CrB-type YGe (Cmcm), (010) surface, 5.4 Å film by GGA-PBE -> calculated electronic band gap 0.00 eV; vs measured: bulk YGe (Cmcm): band gap = 0 eV (metallic, no gap)
Nb<sub>2</sub>Mo<sub>2</sub>Se<sub>3</sub>S<sub>3</sub> (No. 6) by GGA-PBE -> volume per atom 18.7 Å^3/atom
Y<sub>3</sub>TiO<sub>6</sub> (No. 146) by optB88-vdW (remark: doubtful: the average over energy may be far from the value at the Fermi level itself, and can even change the other way) -> spin polarization near the Fermi level 93.14 %
ZrTiN<sub>2</sub> (No. 123), (110) slab, 8.9 Å thick film by GGA-PBE -> electronic DOS in a window of about ±0.2 eV centered on the Fermi energy 0.502 states/eV per atom